DFT results

Calculations on the (11-21) surface of Cu2Al in P6122 with DFT-r2SCAN yield a surface formation energy of 1.5 J m⁻².
With DFT-r2SCAN, we obtain for the (10-14) surface plane of MgIn2N2 in No. 166 a surface formation energy of 0.9 J m⁻².
With DFT-r2SCAN, we obtain for the (112) surface plane of Sr2GaNbO6 in No. 87 a surface formation energy of 1.4 J m⁻².
Calculations on the (210) surface plane of Sc6Ta5Re3N16 in No. 38 with DFT-PBEsol yield a surface formation energy of 2.5 J m⁻².
Calculations on the (201) surface plane of Ni6IrZn3Al2 in No. 1 (no spin) with DFT-r2SCAN yield a surface formation energy of 1.9 J m⁻².
With DFT-r2SCAN, we obtain for the (111) surface plane of Sr3IrO6 in No. 14 a surface formation energy of 1.1 J m⁻².
With r2SCAN+rVV10, we obtain for the (10-1) surface of Bi2Sn5O13 in P-1 (remark: may be polar) a surface formation energy of 1.3 J m⁻².
With DFT-r2SCAN, we obtain for the (101) surface plane of tetragonal KSbF6 in No. 132 a surface formation energy of 0.2 J m⁻².
Calculations on the (100) surface plane of ZrSi in No. 198 with DFT-r2SCAN yield a surface formation energy of 0.5 J m⁻².
With DFT-r2SCAN, we obtain for the (11-20) surface plane of LiCa7Mg15GaO24 in No. 156 a surface formation energy of 1.5 J m⁻².
With DFT-r2SCAN, we obtain for the (211) surface plane of ZrCu4Al in No. 216 a surface formation energy of 1.7 J m⁻².
With r2SCAN+rVV10, we obtain for the (010) surface of GaAlN2 in Pna21 a surface formation energy of 2.5 J m⁻².
Calculations on the (110) surface of (C16H17ONTe)(C16H17O2N) in P1 with r2SCAN+D4 yield a surface formation energy of 0.1 J m⁻².
Calculations on the (110) surface plane of chalcopyrite MgSiAs2 in No. 122 with r2SCAN+rVV10 yield a surface formation energy of 0.8 J m⁻².
With DFT-r2SCAN, we obtain for the (10-17) surface plane of TiW4C5 in No. 166 a surface formation energy of 3.5 J m⁻².
With DFT-r2SCAN, we obtain for the (332) surface plane of TiFe4Co4 in No. 139 a surface formation energy of 2.7 J m⁻².
With DFT-r2SCAN, we obtain for the (100) surface plane of MgPt in No. 123 a surface formation energy of 1.7 J m⁻².
With DFT-r2SCAN, we obtain for the (211) surface plane of PbO in No. 204 a surface formation energy of 0.2 J m⁻².
Calculations on the (0001) surface of CdHfO3 in R-3 with DFT-r2SCAN yield a surface formation energy of 0.8 J m⁻².
With DFT-r2SCAN, we obtain for the (11-26) surface plane of ThNiCu2 in No. 166 (no spin) a surface formation energy of 1.4 J m⁻².
Calculations on the (021) surface plane of Na2In2Te3 in No. 12 with DFT-r2SCAN yield a surface formation energy of 0.3 J m⁻².
Calculations on the (01-12) surface plane of Sr5Ta4O15 in No. 164 with DFT-r2SCAN yield a surface formation energy of 1.1 J m⁻².
Calculations on the (001) surface plane of Cr2VBO6 in No. 14 with DFT-r2SCAN yield a surface formation energy of 1.5 J m⁻².
With r2SCAN+rVV10, we obtain for the (001) surface of Mg29In2Te32 in P-42m a surface formation energy of 0.7 J m⁻².